DFT results

We ran WC on WCu5 (space group P6322) (at 3 GPa) and found that its volume is 12 Å³ per atom.

We ran DFT-PBE on Cu3CSe (space group Pmmm) (uniaxial [100] strain of +1%) and found that its volume is 14 Å³ per atom.

When klockmannite copper monoselenide is calculated with PBEsol+D3(BJ), the density of states within about 0.4 eV of the Fermi level is 0.342 states/eV per atom.

When Ge3Sn3N8 (space group R-3m) is calculated with PBE+D3(BJ), the electron effective mass is 0.13 electron masses.

We ran revTPSS on Cu2Te (space group I41/amd) (remark: doubtful: it includes the strain energy of another functional's geometry) and found that its formation energy is 0.3 eV per atom. Experiment gives Cu2Te (phase not stated) a formation enthalpy of -10 kcal/mol, or -0.145 eV/atom (298 K).

We ran DFT-r2SCAN on ZrTiNb4N6 (space group C2) (at 3 GPa) and found that its longest distance from Ti to its first shell of neighbours is 2.151 Å and its change in volume is -0.990 %.

We ran DFT-PBEsol on Ta3TiC4 (space group Cmmm) and found that its volume is 11 Å³ per atom.

We ran DFT-r2SCAN on SnZrSe4 (space group I-4) ((001) biaxial strain, ε = +1%) and found that its hole mass (harmonic mean over directions) is 0.897 m_e, its energy relative to the unstrained cell is 0.110 meV/atom and its mean in-plane stress, positive in tension is 0.071 GPa.